Formula & Symmetry & System & Functional & Remark & Result \\
\hline
Ag interface diffusion at the Cu(111) ∥ α-quartz SiO$_2$(0001) CSL interface (O-terminated) & - & 4:1 heterointerface supercell, azimuthal angle 0°, misfit strain of 2.8% and 2.8% accommodated in SiO$_2$ & RPBE & the same calculation in r2SCAN missed its lab check; an idealized interface & Q ∥ [$\bar{1}$01] (incl. any defect formation) 1.04 eV; Q ∥ [1$\bar{2}$1] (incl. any defect formation) 1.04 eV; activation energy difference relative to bulk diffusion, along the easiest direction -0.52 eV; Q$_{gb}$,min − Q$_{bulk}$ + E$_{seg}$ -0.75 eV \\
NiSi & Pnma & C-H pair (C off-centre on a vacant Ni site and interstitial H), MnP type structure, 96-site supercell, 2.28 Å apart, sharing no host neighbours, C beside 4 Si and 1 Ni, H beside 2 Ni and 1 Si & RPBE on rescaled r²SCAN geometries & not checked against measurements; may include binding to the vacancy beside C; the interaction reaches far, so further shells and periodic images may matter & binding energy (positive for attraction) 0.274 eV \\
otherwise clean Al0.5Ga0.5N(10-10) & - & reaction NH3(g) + CH3* → NH2* + CH4(g) (exchange with a surface group; the molecule's H atom bonds to the surface group's C atom, and the rest of the molecule stays on the surface) at a surface Ga atom, a neighbouring N bears H, 1.27 nm² cell & rev-vdW-DF2//r²SCAN+rVV10 & not checked against measurements; a higher saddle may lie on the way; one random arrangement of the alloy; the barrier may be largely the molecule's release from another site; the saddle covers only a later part of the step; the saddle covers only part of the step & reverse activation barrier measured from the adsorbed final state 0.58 eV \\
reactant complex for gas-phase oxidative addition of CH$_3$CH$_2$I to RhH(CO)$_3$ to give RhH(C$_2$H$_5$)I(CO)$_3$ & - & singlet state & ωB97X-D3(BJ) & - & S − S(separated reactants) at 298 K and 1 bar -158.4 J/(mol K); total Hirshfeld charge of the reactant 1 fragment -0.16 e \\
gaseous WCp & - & name: (cyclopentadienyl)tungsten & G0W0@ωB97X-D3(BJ)//ωB97X-D3(BJ) & not checked against measurements; a ground state's spin is unsure; a structure keeps a stray imaginary mode & ionization energy of occupied level 1, counted from the highest, degenerate levels grouped 6.1 eV; ionization energy of occupied level 2, counted from the highest, degenerate levels grouped 6.4 eV; ionization energy of occupied level 3, counted from the highest, degenerate levels grouped 7.1 eV; ionization energy of occupied level 4, counted from the highest, degenerate levels grouped 7.2 eV; ionization energy of occupied level 5, counted from the highest, degenerate levels grouped 7.6 eV; ionization energy of occupied level 6, counted from the highest, degenerate levels grouped 9.8 eV \\
β-Si3N4(0001) with 6.0 OH and 6.0 NH per nm² & - & band of the N-H stretch of hydrogen-bonded NH bonded to two Si (2 modes per cell) at the reacting site before the step O-H* + HfCl4 → O-HfCl3* + HCl, 1.5 nm² cell & HSE06-D3(BJ) & not checked against measurements & infrared band strength per cell for out-of-plane polarisation 22 km/mol \\
H$_3$PO$_4$ pathway for Si–O cleavage of the SiO_xN_y model cluster SiF$_3$-OSi(NH$_2$)$_3$ in water & - & 1 M etchant, 3 more waters treated explicitly, associative channel & LC-ωPBE-D3(BJ)/SMD//B3LYP-D4 & this method missed its lab check; the change with temperature is unreliable & base-10 logarithm of the per-bond Eyring rate in s⁻¹ at 80 °C and an etchant concentration of 1 mol L⁻¹ 8.8; base-10 logarithm of the per-bond Eyring rate in s⁻¹ at 160 °C and an etchant concentration of 1 mol L⁻¹ 9.4 \\
PtAl2 & Fm-3m & fluorite-type structure, in tension along [210], other stresses relaxed & r2SCAN & past the first instability in r2SCAN & energy relative to the unstrained structure at 10% tensile strain 58.7 meV per atom; energy relative to the unstrained structure at 12.5% tensile strain 89.1 meV per atom; energy relative to the unstrained structure at 15% tensile strain 124.9 meV per atom; energy relative to the unstrained structure at 17.5% tensile strain 166.4 meV per atom; energy relative to the unstrained structure at 20% tensile strain 213.3 meV per atom; energy relative to the unstrained structure at 22.5% tensile strain 265.0 meV per atom \\
CH$_3$C(ads) → CH$_3$(ads) + C(ads) on mixed-terminated (Si/Ti) Ti$_5$Si$_3$(0001) & - & - & RPBE//rev-vdW-DF2 & the program warned about an electronic state; the barrier may be far too high, as the top wasn't joined to the reactant; no saddle, as the path falls straight to the products & peak energy of the proposed reaction pathway with respect to the adsorbed reactant 1.53 eV \\
added Mo atom in a-TiO$_2$ & - & charge state +6, averaged over cells & DD-PBE0 on r²SCAN geometries & not checked against measurements; a learned potential made the glass; a saddle is unconfirmed; a lower path may be missing & barrier for 10 Å migration out of its deepest site 4.25 eV \\
a-In–Ga–Zn–O with cation ratio In:Ga:Zn = 2:1:3 & - & O atom (neighbours Zn at 2.00 Å (which has 4 O), Zn at 2.02 Å (4 O), Zn at 2.07 Å (4 O), In at 2.12 Å (4 O); 2.32 Å from the defect) at an O vacancy (charge +2; the missing O was bonded to 2 In and 1 Zn; nearest metals Zn at 2.1 Å, In at 2.4 Å, In at 2.8 Å, Zn at 3.1 Å and Zn at 3.1 Å) & r2SCAN & such values missed their lab check; a learned potential made the glass; includes a lasting rearrangement of the glass & C_Q (e²qQ/h) of ¹⁷O 1.17 MHz; EFG tensor asymmetry 0.47 \\
clean Ir(111) & - & ordered monolayer of the phosphonic acid C6H6F9O3P (R-PO(OH)2 → RPO3H* + ½ H2, R = 1H,1H,2H,2H-perfluorohexyl), grafting density 2.24 molecules/nm², 1 per simulation cell & r²SCAN+rVV10 on rev-vdW-DF2 geometries & not checked against measurements & WF of the uncoated surface 5.64 eV \\
GaAs (F-43m) with Zr on 6.25% of the Ga sites (1.4×10²¹ cm⁻³) & - & periodic array of neutral dopants, at the undoped r2SCAN lattice, no spin-orbit coupling & r2SCAN & not checked against measurements & average energy above E$_V$ of the second-lowest minority-spin Zr d-derived level in the CB 4.07 eV; band bottom of the second-lowest minority spin Zr d resonance in the conduction band relative to E$_V$ 3.42 eV; top of the second-lowest minority-spin Zr d state within the conduction band, measured from the VBM 4.48 eV; filling of the second minority-spin Zr d level counted up from the lowest, in the conduction band 0.0 %; Zr weight of the second-lowest minority-spin Zr d state in the conduction band 30 % \\
cubic SrTiO$_3$ (Pm-3m) containing 1.0×10²¹ cm⁻³ substitutional Sb on Ti sites (6.25% site fraction) & - & periodic charge-neutral doping, pristine r2SCAN lattice constants, SOC not included & TASK on r²SCAN geometries & not checked against measurements; forms that distort the whole host were lower & doping-induced shift of the lowest sublevel of the split valence band edge -0.192 eV; VBM spectral weight (lowest split component) 20 %; energy shift upon doping of the second-lowest component of the split valence band maximum -0.052 eV; spectral weight of the second-lowest sublevel of the split valence band edge 79 % \\
Ru(cod)(CO)3 adsorbed on Ru(0001) precovered with 10.1 H per nm² & - & 1.59 nm² cell, cod: 1,5-cyclooctadiene & rev-vdW-DF2 & a bond is so stretched that an adsorbate may be little more than its pieces; a ligand is bound by another atom than usual; the search may have missed a lower arrangement of the layer & net Bader charge of the adsorbate -1.07 e; adsorption-induced work function shift Δφ -0.84 eV; maximum harmonic vibrational wavenumber of the adsorbate 3072 cm-1 \\
H-doped Σ9 (221)[1$\bar{1}$0] symmetric tilt grain boundary in bcc W & - & area per solute atom of 0.90 nm² & RPBE & the same calculation in r2SCAN missed its lab check & lowest segregation energy, referenced to an interstitial site in bulk W (negative values favour segregation) -0.91 eV \\
tetragonal (P42/nmc) HfO$_2$ with Se on 3.12% of the anion sites & - & relaxed lattice, Hf$_{32}$O$_{62}$Se$_2$ simulation cell & r²SCAN+rVV10 & the tetragonal cell is distorted, and is tetragonal only on average & V/N$_{cation}$ 34.40 Å^3 \\
monoclinic P21/c Hf$_{0.5}$Zr$_{0.5}$O$_2$ co-doped with Si (3.12%) and Ce (3.12%) on the cation sublattice & - & zero external stress, random alloy modelled by one Hf$_{15}$Zr$_{15}$SiCeO$_{64}$ SQS & LDA & not checked against measurements & energy relative to the polar orthorhombic Pca2_1 phase -27.2 meV per formula unit \\
single Mn adatom on Mo(110) with both in-plane lattice constants reduced by 1.5% & - & - & RPBE & not checked against measurements & surface migration energy by the hopping mechanism, easiest direction 0.254 eV \\
an NbOI2-type monolayer of NbOFCl (Cl and F on alternate bridges, with the metals paired across Cl) & - & relaxed from a polar start & PBEsol & not checked against measurements; another form is lower than the polar one & E$_v$ vs. top-surface vacuum level -5.631 eV; conduction band minimum relative to the top vacuum level -5.034 eV \\
gas-phase dissociation CoCp(C2Me2) → Co(C2Me2) + Cp & - & C2Me2: 2-butyne & r²SCAN-D4//ωB97X-D3(BJ) & not checked against measurements; a ground state's spin is unsure & D_0 4.13 eV \\
protolysis reaction NbBr$_5$(g) + HN(CH$_3$)$_2$(g) → Nb(N(CH$_3$)$_2$)Br$_4$(g) + HBr(g) & - & - & PW6B95-D3(BJ)//ωB97X-D3(BJ) & the same calculation in ωB97M-V missed its lab check on transition metals' reaction enthalpies & enthalpy of reaction at 298 K -1.6 kJ/mol \\
bimolecular gas-phase abstraction step Cl + Ta(CH$_3$O)$_5$ → Ta(CH$_3$O)$_4$(HCHO) + HCl & - & - & ωB97X-D3(BJ) & - & Hirshfeld partial charge on the Ta atom of the first product 0.88 e; interatomic distance R(Cl-H) of the newly created bond in the second product 1.28 Å; second-product Mayer bond order for the newly created Cl–H bond 0.99; Hirshfeld charge at the Cl center of the second product -0.13 e \\
amorphous In-Ga oxide (In:Ga = 1:5) & - & Ga atom (bonded to 5 O; 3.51 Å from the defect) at interstitial H (charge -1; as a hydroxyl; nearest metals Ga at 2.3 Å, Ga at 2.6 Å, In at 2.7 Å, Ga at 2.8 Å and Ga at 3.1 Å) & LAK on r²SCAN geometries & such values missed their lab check; a learned potential made the glass; metals trap two of the electrons, and in HSE06 such forms are almost never as stable as charge +1 & ⁷¹Ga NMR quadrupolar coupling parameter C_Q -10.8 MHz \\